Within ωB97M-V/SMD//B3LYP-D4, HO2⁻ oxidation of the Si-Si bond in SiH3-SiH3, a cluster model of silicon, in water (additional explicit waters: none, etchant: 1 mol/L, oxidation mechanism: stepwise) (remark: this method missed its lab check; the change with temperature is unreliable; with so few waters the barrier may be far off) is found to have an activation free energy at 80 °C (largest rise from the reactants or any earlier minimum) of 36.5 kJ mol⁻¹ and a log10(k_Eyring/s⁻¹) per bond at 80 °C with 1 mol/L etchant of 7.5. water attack on B(OH)2–OSi(OH)3 with B–O bond rupture in the aqueous phase (molecular model of borosilicate glass) (no further explicit waters, etchant at 1 mol/L, direct path with no adduct) was studied in ωB97M-V/SMD//B3LYP-D4 (remark: this method missed its lab check; the change with temperature is unreliable), where its activation free energy at 80 °C (largest rise from the reactants or any earlier minimum) equals 146.3 kJ mol⁻¹, its log10 of the per-bond transition state theory rate in s⁻¹ at 80 °C in pure H2O equals -8.8, its activation free energy at 160 °C (largest rise from the reactants or any earlier minimum) equals 154.9 kJ mol⁻¹ and its log10 of the per-bond transition state theory rate in s⁻¹ at 160 °C in pure H2O equals -5.7. Within ωB97M-V/SMD//B3LYP-D4, the cleavage of the Si–O bond by aqueous HF2⁻ in the SiF3-OSiH3 cluster model of SiO2 (associative pathway, 2 additional explicit waters, etchant concentration 1 mol/L) (remark: this method missed its lab check; the change with temperature is unreliable; rough, as its top isn't a saddle) is found to have an activation free energy at 80 °C (largest rise from the reactants or any earlier minimum) of 35.3 kJ mol⁻¹ and a log10(k_Eyring/s⁻¹) per bond at 80 °C with 1 mol/L etchant of 7.6. Within ωB97M-V/SMD//B3LYP-D4, HF-induced Ti–N bond rupture in the oxidized titanium nitride surface model TiF3-NHTi(OH)3 under aqueous conditions (3 extra explicit H2O, [etchant] = 1 M, incoming ligand coordinates to the metal first) (remark: this method missed its lab check; the change with temperature is unreliable; the metal has fewer neighbors than in many solids, so may react far more easily than its film; the metal may hold too few waters; ωB97M-V's barriers on metals are below measured ones; forms with a further bridge, which can be much lower, were left out) is found to have an activation free energy at 80 °C (largest rise from the reactants or any earlier minimum) of 34.2 kJ mol⁻¹ and a log10(k_Eyring/s⁻¹) per bond at 80 °C with 1 mol/L etchant of 7.8. the reaction of Sn(OH)3-NHSn(OH)3 (a model cluster for the oxidized tin nitride surface) with H2O2 in water that breaks the Sn–N bond without O–O cleavage (3 extra explicit H2O, [etchant] = 1 M, incoming ligand coordinates to the metal first) was studied in ωB97M-V/SMD//B3LYP-D4 (remark: this method missed its lab check; the change with temperature is unreliable; the metal has fewer neighbors than in many solids, so may react far more easily than its film; the metal may hold too few waters; ωB97M-V's barriers on metals are below measured ones; forms with a further bridge, which can be much lower, were left out), where its activation free energy at 80 °C (largest rise from the reactants or any earlier minimum) equals 59.2 kJ mol⁻¹ and its log10(k_Eyring/s⁻¹) per bond at 80 °C with 1 mol/L etchant equals 4.1. the oxidation of the Si-Si bond in the silicon cluster model SiH2(SiH3)-SiH3 by H2O2 in aqueous solution (microsolvated by 4 additional H2O, c(etchant) = 1 mol/L, oxidation in multiple steps) was studied in ωB97M-V/SMD//B3LYP-D4 (remark: this method missed its lab check; the change with temperature is unreliable), where its activation free energy at 80 °C (largest rise from the reactants or any earlier minimum) equals 128.7 kJ mol⁻¹ and its log10(k_Eyring/s⁻¹) per bond at 80 °C with 1 mol/L etchant equals -6.2. the reaction in water in which H2O2 oxidizes the Si–H bond of SiH(SiH3)(OH)–H (a molecular model of silicon) (microsolvated by 3 additional H2O, c(etchant) = 1 mol/L, oxidation in multiple steps) was studied in ωB97M-V/SMD//B3LYP-D4 (remark: this method missed its lab check; the change with temperature is unreliable), where its activation free energy at 80 °C (largest rise from the reactants or any earlier minimum) equals 134.6 kJ mol⁻¹ and its log10(k_Eyring/s⁻¹) per bond at 80 °C with 1 mol/L etchant equals -7.0. the aqueous Cd(OH)(H2O)2-SH + HF reaction (Cd–S cleavage, CdS cluster model) (3 extra explicit H2O, [etchant] = 1 M, incoming ligand coordinates to the metal first) was studied in ωB97M-V/SMD//B3LYP-D4 (remark: this method missed its lab check; the change with temperature is unreliable; the metal has fewer neighbors than in many solids, so may react far more easily than its film; the metal may hold too few waters; ωB97M-V's barriers on metals are below measured ones), where its activation free energy at 80 °C (largest rise from the reactants or any earlier minimum) equals 65.5 kJ mol⁻¹ and its log10(k_Eyring/s⁻¹) per bond at 80 °C with 1 mol/L etchant equals 3.2.